Computed values

compound; system; functional; remark; result
Si(110) with a monolayer of H (one on each outermost Si atom); etch step (*Si)(*SiH)2Si• + HBr(g) → (*Si)(*SiH)2SiBr + H(g) (the dangling bond taking Br from HBr), simulation cell of 1.25 nm²; rev-vdW-DF2//r2SCAN+rVV10; not checked against measurements; "E_ads = E(surface + reactant) − E(surface) − E(reactant) -0.36 eV; reaction energy from separated reactants to separated products 0.36 eV; reaction energy from separated reactants to adsorbed products 0.36 eV; E_des of the gaseous product 0.00 eV"
hydroxylated α-cristobalite SiO2(101) with 4.9 single silanols per nm²; reaction Cr(CO)6 → Cr(CO)5* + CO (neutral ligand's displacement), A = 1.63 nm² per surface cell; r2SCAN+rVV10; not checked against measurements; "adsorption energy before reaction, E(adsorbed) − E(separated) -0.54 eV; reaction energy from separated reactants to separated products 0.71 eV; reaction energy for the lowest-energy site found, between separated reactants and separated products 0.65 eV; reaction energy from separated reactants to adsorbed products, before desorption 0.54 eV; ΔE_des of the gaseous product 0.16 eV"
C(100)-(2×1):H diamond, singly H-terminated dimer atoms; etch step H2O2(g) → H2O (near the surface, with no covalent bond to it) + O (on a further C and a further H), with the surface's C-H parted (the first reaction of H2O2 near the C-C back bond of (*C)2(*CH)CH), surface area of 1.01 nm² per cell; ωB97M-V//r2SCAN+rVV10 with a CCSD(T) cluster correction; not checked against measurements; "E_ads of the reactant prior to reaction (more negative = stronger binding) -0.22 eV; product energy with respect to the separated reactants -3.22 eV"
otherwise H-covered GaN(0001); "reaction N2H4(g) + C2H5* → N2H3* + C2H6(g) (exchange with a surface group; the molecule's H atom bonds to the surface group's C atom, and the rest of the molecule stays on the surface) at a surface Ga atom, H on three top atoms in four, a neighbouring Ga bears H, 1.05 nm² cell"; ωB97M-V//r2SCAN+rVV10; not checked against measurements; "adsorption energy before reaction, E(adsorbed) − E(separated) -1.94 eV; reaction energy from separated reactants to separated products -0.43 eV; reaction energy from separated reactants to adsorbed products, before desorption -0.66 eV; ΔE_des of the gaseous product 0.22 eV"
Ge(100)-p(2×2) with tilted dimers and no adsorbates; reaction BCl3 → BCl2* + Cl* (dissociative adsorption), A = 1.28 nm² per surface cell; rev-vdW-DF2//r2SCAN+rVV10; not checked against measurements; "adsorption energy before reaction, E(adsorbed) − E(separated) -0.80 eV; E_rxn (product vs. separated reactants) -1.03 eV; best-site reaction energy, separated reactants to product (best of the sites found) -1.16 eV"
Si0.5Ge0.5(100)-(2×1), with one H on each dimer atom; etch step (*Ge)(*Si)(*SiH)GeH + H2O2(g) → (*Si)(*SiH)GeH(OH) + *Ge(OH) (H2O2 breaking the Ge-Ge back bond), at the Ge that starts bonded to H at 1.54, Si at 2.40, Si at 2.46 and Ge at 2.44 Å, whose 2.44 Å bond breaks, 1.22 nm² cell; HSE06-D3(BJ)//r2SCAN+rVV10; "not checked against measurements; one random arrangement of the alloy"; "E_ads = E(surface + reactant) − E(surface) − E(reactant) -0.28 eV; energy of reaction (infinitely separated reactants to product) -2.60 eV"
β-Si3N4(0001) with 6.0 NH2 and 6.0 NH per nm²; "reaction Si-N-H* + Si2Cl6 → Si-N-Si(SiCl3)Cl2* + HCl (next cycle's ligand exchange; following N-H* + SiCl4 → N-SiCl3* + HCl and then N-SiCl3* + NH3 → N-SiCl2(NH2)* + HCl and then N-SiCl2(NH2)* + NH3 → N-SiCl(NH2)2* + HCl and then N-SiCl(NH2)2* + NH3 → N-Si(NH2)3* + HCl; the grafted Si is bonded to one NH of the surface; SiCl3 = trichlorosilyl), 1.50 nm² cell"; r2SCAN+rVV10; not checked against measurements; "E(pre-reaction complex) − E(surface) − E(gas-phase reactant) -1.03 eV; reaction energy from separated reactants to separated products -0.34 eV; net energy change from isolated reactants to isolated products at the most favorable site examined -0.42 eV; reaction energy from isolated reactants to adsorbed products (before desorption) -0.76 eV; energy required to desorb the gaseous product 0.43 eV"
bare 4H-SiC(11-20); etch step CH2F2(g) → CH2 (on 1 Si) + 2 F (each on 1 Si) (CH2F2 breaking its C-F bond), 1.07 nm² cell; rev-vdW-DF2//r2SCAN+rVV10; not checked against measurements; E_ads of the reactant prior to reaction (more negative = stronger binding) -0.49 eV